Simulation summary

crystal & symmetry & case & method & surface energy [J/m²] \\
\hline
melilite-type Ge2MgO7Sr2 & - & (111)-oriented surface & r2SCAN & 1.06 \\
lithium orthotantalate & P2/c, monoclinic & (110)-oriented surface & r2SCAN & 0.97 \\
calcium tungsten oxide & I4_1/a, tetragonal & (001)-oriented surface & r2SCAN & 0.58 \\
Au4Ca3 & R-3, rhombohedral & (11-20)-oriented surface & r²SCAN+rVV10 & 0.99 \\
AgRh2 & P-3m1, trigonal & (01-11)-oriented surface & r2SCAN & 1.64 \\
zirconium carbosulfide MAX phase & - & (10-11)-oriented surface & r2SCAN & 2.01 \\
RbCd4Bi3 & P4/mmm & (102) surface & r2SCAN & 0.24 \\
B2CRh2Y & I4/mmm, tetragonal & (213)-oriented surface & r2SCAN & 1.95 \\